First-principles data

We ran DD-RSH-CAM on a substitutional Si impurity at the P site in B3 aluminum phosphide (remark: this method missed its lab check on levels) and found that its E$_{ZPL}$ (electron capture, initial charge 0) is 1.62 eV, its Franck–Condon relaxation energy on electron trapping by the 0 charge state is 0.40 eV, its avg. phonon energy (e⁻ capture at q = 0) is 46 meV, its S (Huang–Rhys, lower bound) for e⁻ capture at q = 0 is 8.7, its classical barrier for nonradiative electron capture in the 0 charge state is 0.92 eV and its free-to-bound emission peak (radiative electron capture, initial q = 0) is 1.22 eV. We ran r2SCAN+rVV10 on the reaction Ni* + Ga(CH3)3(g) → [1 Ga in Ni's place, with 1 CH3 adsorbed]* + Ni(CH3)2(g) at a top Ni atom (originally bonded to 5 O) on pristine NiO(100) surface (A = 1.38 nm² per surface cell) (remark: not checked against measurements; another spin state is close in energy) and found that its ΔE$_{rxn}$ of the conversion is 1.21 eV. We ran PBE0-D3(BJ) on the gas-phase reaction Ir(iPr-amd)(chd) → Ir(chd) + iPr-amd (chd: 1,3-cyclohexadiene, iPr-amd: N,N'-diisopropylacetamidinato) and found that its closest Ir···N distance to the leaving ligand in the undissociated reactant is 2.070 Å, its longest iridium-nitrogen distance to the departing ligand in the reactant is 2.079 Å, its total Mayer-Wiberg bond order to the leaving ligand is 0.89, its QTAIM charge of the leaving ligand in the reactant is -0.43 e and its vertical electronic dissociation energy (unrelaxed fragments) is 560 kJ mol⁻¹. We ran r2SCAN+rVV10 on a SrRuO$_{3}$/t-BaTiO$_{3}$ (P4mm)/SrRuO$_{3}$ (001) junction with RuO$_{2}$-terminated electrodes at zero bias (short circuit) (17 cation planes thick, ending in BaO, cubic perovskite SrRuO3 strained to fit the film, abrupt single-domain model, with Sr in place of all the outermost cations at its top interface, at the top electrode) (remark: this method missed its lab check; sensitive to spin; includes any change in the interface's bonding) and found that its electron barrier with polarization pointing away from the electrode minus that with it pointing toward the electrode is 0.80 eV, its change in electron Schottky barrier height on polarization reversal, scaled to a thick film (P away from minus toward the electrode) is 1.40 eV and its effective screening length of the electrodes is 0.180 Å. We ran r2SCAN+rVV10 on perovskite SrTiO3 with 1 Hf for Ti in 4 formula units ((001) film at -3% biaxial strain, space group P4, pseudocubic axes a ≤ b) (remark: not checked against measurements; for one orientation of the dopants) and found that its lattice parameter a is 3.827 Å, its lattice parameter b is 3.827 Å, its unit cell parameter c is 4.072 Å, its volume per formula unit is 59.64 Å³ and its ⟨B–X–B⟩ angle (B = octahedral cation, X = bridging anion) is 166.8 °. We ran r2SCAN+rVV10 on the reaction Zn* + 2 Cl* + 2 CH4(g) → Zn vacancy + Zn(CH3)2(g) + 2 HCl(g) at a top Zn atom (originally bonded to 4 Cl) on δ-phase ZnCl$_{2}$(100) (A = 1.82 nm² per surface cell) (remark: this method missed its lab check on which materials etch) and found that its overall reaction energy per removed atom is 5.70 eV. We ran r2SCAN+rVV10//rev-vdW-DF2 on the dissociation of adsorbed HCOOH into adsorbed HCOO and H on CH$_{2}$CHCH$_{2}$-precovered Mo(110) (2.7 CH$_{2}$CHCH$_{2}$ per nm²) (lateral cell area: 1.12 nm²) (remark: not checked against measurements) and found that its ΔE of reaction with adsorbates at infinite separation is -1.65 eV. When F adatom layer on Ti$_{5}$Si$_{3}$(0001) terminated by both Si and Ti atoms (lateral cell area: 1.44 nm²) is calculated with rev-vdW-DF2 (remark: the surface itself rearranges; at best metastable in rev-vdW-DF2; the program warned about an electronic state; may be far too high, as forms that rebuild the surface were set aside), the work function at an adsorbate density of 18.1 nm⁻² is 6.18 eV and the adsorbate Bader charge, averaged over the adlayer, at 18.1 adsorbates/nm² is -0.78 e. When an H atom (of a hydroxyl; nearest O at 0.979 and 1.69 Å; its O has Zn at 1.91 Å (which has 4 O), Zn at 2.00 Å (3 O)) at interstitial H (charge -1; as a hydroxyl; nearest metals Zn at 2.5 Å, Zn at 2.6 Å, In at 2.6 Å, In at 2.8 Å and Ga at 2.8 Å) in In-Ga-Zn oxide (amorphous, 2:1:1 metal atomic ratio) is calculated with LAK on r2SCAN geometries (remark: such values missed their lab check, which had only other elements; a learned potential made the glass; metals trap two of the electrons, and in HSE06 such forms are almost never as stable as charge +1; includes a lasting rearrangement of the glass), the ²H C_Q is 0.236 MHz and the asymmetry parameter of the nuclear quadrupole interaction is 0.08. When a substitutional Hf impurity at the La site in A-type lanthanum oxide (lowest-energy configuration for each charge state) is calculated with HSE06 (remark: not checked against measurements), the relaxation volume in charge state -1 with the Fermi level at the valence band maximum is -0.3 Å³, the trace of the relaxation volume tensor for q = -1, E$_{F}$ at the CBM is -1.1 Å³, the slope of defect formation energy vs. (001) biaxial tensile strain, charge state -1, Fermi level at VBM is -9 meV/%, the dE_f/dε for uniaxial stress ∥ [100] (ε > 0 in tension, q = -1, E$_{F}$ = E$_{VBM}$, min. over orientations) is -63 meV/% and the maximum strain derivative of the defect formation energy over orientations, uniaxial tension along [100], charge state -1, Fermi level at the VBM is 30 meV/%. We ran PBEsol on rescaled r2SCAN geometries on an added oxygen atom in amorphous Ti$_{37}$Al$_{27}$C$_{36}$ (single-cell value, strongest binding site, Al neighbor distances 1.75/1.77/1.83 Å, w/o ZPE) (remark: not checked against measurements; a learned potential made the glass) and found that its absorption energy per atom at the most stable site relative to triplet-state O$_{2}$ gas is -4.72 eV. When the superlattice intrinsic stacking fault on (111) in Ir3Ta (Pm-3m) (with a shift of 1/3[-1-12]) is calculated with RPBE on r2SCAN geometries (remark: the same calculation in r2SCAN missed its lab check), the planar fault energy is 14.9 mJ/m². When the reaction O-H* + SiMe3Cl → O-SiMe2Cl* + CH4 (first ligand exchange) on amorphous SiO$_{2}$ with a surface OH concentration of 4.1 per nm² (lateral cell area of 1.45 nm²) is calculated with ωB97M-V//r2SCAN+rVV10 with a CCSD(T) cluster correction (remark: r2SCAN+rVV10 missed its lab check on barriers; one patch of a glass that a learned potential made), the energy barrier measured from the adsorbed state is 2.22 eV, the E$_{TS}$ relative to separated reactants is 1.36 eV, the barrier for the back reaction of the adsorbed products is 3.32 eV and the overall energy barrier including desorption (largest rise from any state to a later one) is 2.22 eV. We ran DLPNO-CCSD(T)/CBS//B3LYP-D4 plus ωB97M-V/SMD solvation on the aqueous cleavage of the Si-Si bond of SiH2(OH)-SiH2PH2 (a cluster model of phosphorus-doped silicon) by HF (with 3 extra explicit water molecules and 1 M etchant, via an associative route) (remark: this method missed its lab check) and found that its G(reactant complex) − G(separated reactants) at 25 °C is 27.8 kJ mol⁻¹, its first transition-state free energy with respect to infinitely separated reactants (silicon–fluorine bond formation and hydrogen transfer, 25 °C) is 71.3 kJ mol⁻¹, its G(adduct intermediate) − G(separated reactants) at 25 °C is 62.2 kJ mol⁻¹, its ΔG(TS2) vs. separated reactants (Si–Si cleavage, 2 H transfers, 25 °C) is 90.8 kJ mol⁻¹ and its Gibbs free energy change from the separated reactants to the product complex at 25 °C is -92.8 kJ mol⁻¹. We ran r2SCAN on H$_{\mathrm{i}}$ migration in tantalum nitride (#187) (H adjacent to 1 N at the highest saddle of the three-dimensional diffusion path, with host N shifted out of lattice positions) and found that its lower vibrational energy ħω of H perpendicular to the migration path (host atoms fixed) is 241 meV and its energy ħω of the higher of the two H modes transverse to the diffusion path (frozen lattice) is 352 meV. We ran DD-RSH-CAM on As at an interstitial site in tetragonal magnesium fluoride (remark: a lower state may be missing; the host's gap may be too wide; this method missed its lab check) and found that its (+3/+2) charge transition level above the VBM is 6.90 eV, its (+3/+2) charge transition level below the CBM is 7.30 eV, its (+2/+1) charge transition level above the VBM is 7.67 eV, its (+2/+1) charge transition level below the CBM is 6.54 eV, its (+1/0) charge transition level above the VBM is 9.53 eV and its (+1/0) charge transition level below the CBM is 4.68 eV. When an O atom (bonded to 2 In, 1 Ga and 1 Zn at 1.88 to 2.37 Å) in amorphous In-Ga-Zn oxide (In:Ga:Zn = 3:1:1) (defect-free, quenched sample 3) is calculated with HSE06 on r2SCAN geometries (remark: such values missed their lab check; a learned potential made the glass), the ¹⁷O QCC (C_Q) is -2.14 MHz. When an O atom (bonded to 1 Ga and 3 Zn; to 1 Ga and 2 Zn without the defect; 3.31 Å from the defect) at an O vacancy holding two H (charge 0; as two H on metals; the missing O was bonded to 2 Ga and 1 Zn; nearest metals Ga at 1.8 Å, Zn at 2.0 Å, Zn at 2.5 Å, Zn at 2.6 Å and Zn at 3.5 Å) in non-crystalline Ga-Zn oxide of metal composition Ga:Zn = 1:2 is calculated with r2SCAN (remark: such values missed their lab check; a learned potential made the glass; includes a lasting rearrangement of the glass), the ¹⁷O QCC (C_Q) is 4.22 MHz and the asymmetry parameter of the nuclear quadrupole interaction is 0.38. We ran PBE0-D3(BJ) on gaseous TaF (remark: spin-orbit coupling is treated only roughly) and found that its energy of the quintet relative to the triplet is 23.6 kJ/mol and its broken-symmetry singlet–triplet energy difference, E(BS singlet) − E(triplet) is 28.1 kJ mol⁻¹. We ran HSE06 (partly with r2SCAN force constants) + T-matrix and Boltzmann transport on vanadium at a substitutional site in cubic diamond (carbon) (charge state +1, off-center V, free-carrier scattering neglected, defect concentration 1×10²⁰ cm⁻³) (remark: the same calculation in r2SCAN missed its lab check on dopants that give free carriers; from a small supercell, whose images affect the defect strongly) and found that its lattice thermal conductivity κ$_{L}$ at 200 K is 1220 W m⁻¹ K⁻¹, its lattice thermal conductivity κ$_{L}$ at 400 K is 506 W m⁻¹ K⁻¹ and its lattice thermal conductivity κ$_{L}$ at 600 K is 421 W m⁻¹ K⁻¹. We ran B2GP-PLYP-D3(BJ)//ωB97X-D3(BJ) on the gas-phase dissociative electron attachment e⁻ + Hf(SMe)4 → Hf(SMe)3⁻ + SMe (remark: not checked against measurements; a ground state's spin is unsure) and found that its thermochemical onset at 0 K is 3.39 eV. When Al(N(CH$_{3}$)$_{2}$)2* + TaF$_{5}$* → Al(N(CH$_{3}$)$_{2}$)2F* + TaF$_{4}$* on the Al-terminated Al$_{3}$Ta(110) surface is calculated with optB88-vdW//rev-vdW-DF2 (remark: this method puts whole depositions too far uphill), the ΔE of reaction with adsorbates at infinite separation is -0.91 eV. We ran LAK on r2SCAN geometries on an O atom (bonded to 2 In and 1 Zn; to 1 In and 2 Zn without the defect; 3.42 Å from the defect) at interstitial H (charge -1; as a hydroxyl; nearest metals Zn at 2.6 Å, In at 2.6 Å, Zn at 3.0 Å, In at 3.0 Å and In at 3.2 Å) in In-Ga-Zn oxide (amorphous, 5:1:3 metal atomic ratio) (remark: such values missed their lab check; a learned potential made the glass; it may ionize in a larger cell; metals trap two of the electrons, and in HSE06 such forms are almost never as stable as charge +1; includes a lasting rearrangement of the glass) and found that its ¹⁷O QCC (C_Q) is 3.96 MHz. We ran r2SCAN ΔSCF on r2SCAN+rVV10 geometries on an In atom (in C5H8InO3; bonded to 3 O, and to 2 O of the surface) of the adsorbed product of the step O-In(acac)2* + H2O → O-In(OH)(acac)* + Hacac (earlier: In(acac)3 binds at O-H and loses acac as Hacac) on amorphous InGaZnO4 with 6.9 OH per nm² (coverage 0.86 per nm²) (remark: not checked against measurements; one small patch, and a learned potential made the glass; the surface is metastable, as it has a lower form; the product may have lower forms) and found that its core-level In 3d5/2 binding-energy shift (relative to In bonded to 6 O in gaseous In(acac)3) is -0.15 eV, its initial-state part of the In 3d5/2 shift (relative to In bonded to 6 O in gaseous In(acac)3) is 0.68 eV and its final-state (screening) part of the In 3d5/2 shift (relative to In bonded to 6 O in gaseous In(acac)3) is -0.83 eV.